{"formula": "substrate-free ZrO2 film 16 cation layers thick, cut parallel to the (-101) plane of the monoclinic P21/c crystal", "case": "without adsorbed species", "xc": "r²SCAN+rVV10", "remark": "not checked against measurements", "mean bond length in cation layer 7 (counted from the surface, mean of both faces) [Å]": 2.144, "mean bond length in cation layer 8 (counted from the surface, mean of both faces) [Å]": 2.144}
{"formula": "a-SiO2 (4.1 OH/nm²)", "case": "reaction O-H* + Ru(EtCp)2 → O-Ru(EtCp)* + EtCpH (Ru(EtCp)2 = bis(ethylcyclopentadienyl)ruthenium) at a full inhibitor layer of 1,2,4-triazole (bound by triazole + OH* → C2H2N3* + H2O; 3.4 per nm²), supercell area 1.45 nm², p_gas = 10 Pa", "xc": "transition-state theory on HSE06-D3(BJ)//r²SCAN+rVV10", "remark": "not checked against measurements; from a constrained structure, not a true saddle; one patch of a glass that a learned potential made; the final products' energy is unknown; the slab has a lower form; with estimated vibrations", "log10 of the net rate per site in s⁻¹, ignoring competing reactions (150 °C)": -70.2, "log10 of the net rate per site in s⁻¹, ignoring competing reactions (250 °C)": -57.4, "log10 of the net rate per site in s⁻¹, ignoring competing reactions (350 °C)": -48.7}
{"formula": "hydroxylated wurtzite ZnO(0001) surface with a bridging OH density of 5.6 nm⁻²", "case": "reaction OH* + EtSH → SEt* + H2O (surface group's replacement), 1.08 nm² slab cell", "xc": "r²SCAN+rVV10", "remark": "the polar slab has an unscreened field; the saddle covers only a later part of the step", "Bader charge of the reacting S atom at the transition state [e]": -0.55}
{"formula": "gas-phase reaction Al(CH3CH(CH3)O)(CH3)2 + SiH3OSiOSiH3 → Al(Si(CH3)(OSiH3)2)(CH3CH(CH3)O)(CH3)", "case": "second reactant: a molecular model of a twofold Si, which is a silylene; surface modeled: silica", "xc": "ωB97X-D3(BJ)", "activation entropy at 298 K and 1 bar (from separated reactants, singlet path) [J/(mol K)]": -207.7, "zero-point contribution to the activation enthalpy (from separated reactants, singlet path) [kJ/mol]": 4.3}
{"formula": "cubic rocksalt (B1) AlN with 4.17% ytterbium substitution on the cation sublattice", "case": "fully relaxed Al46Yb2N48 supercell, one special quasi-random structure", "xc": "HSE06 on r²SCAN+rVV10 geometries", "remark": "not checked against measurements; 4f levels left out", "highest filled level relative to the wurtzite phase's (aligned at the anions) [eV]": 0.95, "lowest empty level relative to the wurtzite phase's (aligned at the anions) [eV]": 0.87}
{"formula": "SiHCl3* → SiHCl2* + Cl* on the Si-terminated NbSi2(10-12) surface", "xc": "harmonic transition-state theory on optB88-vdW//rev-vdW-DF2", "remark": "the same calculation in rev-vdW-DF2 missed its lab check on barriers; the path may rise further; only an estimate, as no saddle converged", "log10 of the forward rate constant in s⁻¹ (200 °C)": 10.7, "log10 of the forward rate constant in s⁻¹ (300 °C)": 10.9, "log10 of the forward rate constant in s⁻¹ (400 °C)": 11.1, "log10 of the backward rate constant in s⁻¹ (300 °C, per site at unit coverages)": 3.1, "log10 of the reaction probability per collision from the gas (300 °C)": -1.0}
{"formula": "alpha-Al2O3", "sg": "R-3c", "case": "silicon interstitial (Si_i), charge state +4, free-carrier scattering neglected, defect concentration 1 × 10²⁰ cm⁻³, directionally averaged", "xc": "r²SCAN + T-matrix and Boltzmann transport", "remark": "this method missed its lab check on dopants that give free carriers; the defect's scattering is probably a little low", "lattice thermal conductivity at 300 K (free paths limited by boundaries to 20 nm) [W/(m K)]": 9.73, "lattice thermal conductivity at 300 K (free paths limited by boundaries to 100 nm) [W/(m K)]": 15.2, "lattice thermal conductivity at 300 K (free paths limited by boundaries to 1000 nm) [W/(m K)]": 22.8}
{"formula": "C54-TiSi2", "case": "iron incorporated on the titanium sublattice (Fe_Ti)", "xc": "PBEsol", "remark": "not checked against measurements", "relaxation volume [Å³]": -8.4, "local moment on the solute [μB]": 0.0, "change in the total moment from the defect [μB]": 0.0, "slope of the formation energy with tensile biaxial strain in the (001) plane [meV/%]": 137, "slope of the formation energy with tensile strain under uniaxial stress along [100] [meV/%]": 66}
{"formula": "adsorbate-free Mo (110) facet", "case": "C atom (bonded to 3 H and C) of intact adsorbed BuSH, adsorbed at an areal density of 0.89/nm²", "xc": "r²SCAN on r²SCAN+rVV10 geometries", "remark": "at best metastable, as a reacted form is lower", "Bader charge of C (ground state) [e]": 0.04}
{"formula": "amorphous Si3N4 with surface densities of 4.3 NH2 and 4.3 NH per nm²", "case": "bis(acetylacetonato)dioxomolybdenum adsorbed on a full inhibitor layer of acetic acid (bound by AcOH + NH2* → C2H3O2* + NH3; 4.3 per nm²), supercell area 1.16 nm², p_gas = 10 Pa", "xc": "transition-state theory on ωB97M-V//r²SCAN+rVV10", "remark": "not checked against measurements; one patch of a glass that a learned potential made; the slab has a lower form; with estimated vibrations", "log10 of the equilibrium fractional coverage by the intact molecule, ignoring reactions (250 °C)": -4.9}
{"formula": "amorphous multicomponent oxide with In, Ga and Zn cations in a mole ratio of 5:1:6", "case": "O atom (bonded to 3 In and 1 Zn; 3.21 Å from the defect) at interstitial H (charge +1; as a hydroxyl; nearest metals Zn at 2.5 Å, In at 2.5 Å, Ga at 2.6 Å, Zn at 2.7 Å and Zn at 3.0 Å)", "xc": "LAK on r²SCAN geometries", "remark": "such values missed their lab check; a learned potential made the glass; includes a lasting rearrangement of the glass", "quadrupole coupling C_Q of ¹⁷O [MHz]": -0.68}
{"formula": "amorphous MoO3 with 4.1 OH per nm² (a model of molybdenum's native oxide)", "case": "reaction O-H* + Hf(NMe2)4 → O-Hf(NMe2)3* + HNMe2 (Hf(NMe2)4 = tetrakis(dimethylamido)hafnium), 1.46 nm² cell", "xc": "HSE06-D3(BJ)//r²SCAN+rVV10", "remark": "not checked against measurements; a structure isn't fully relaxed; its electronic state is in doubt; one patch of a glass that a learned potential made; the path was followed in a higher electronic state", "reaction energy (from the separated reactants to the adsorbed products) [eV]": -3.17, "desorption energy of the gaseous product [eV]": 1.31}